Calculated properties

HSE06 run on HfO₂ (polar orthorhombic, No. 29) doped with La and W on 12.5% and 6.25% of the cation sites respectively, relaxed lattice parameters and positions (zero stress), one Hf₂₆La₄W₂O₆₄ SQS, no configurational averaging (remark: not checked against measurements) finished: K_VRH = 149 GPa, Hill shear modulus, GH = 79 GPa
LDA run on vacancy-compensated La-doped Pca2₁ ZrO₂ (La on 12.5% of cation sites, vacancies on 3.12% of O sites) with the dopants filling adjacent cation planes normal to b in turn, Zr₂₈La₄O₆₂ supercell, zero stress (remark: not checked against measurements) finished: K_VRH = 198 GPa, Hill shear modulus, GH = 78 GPa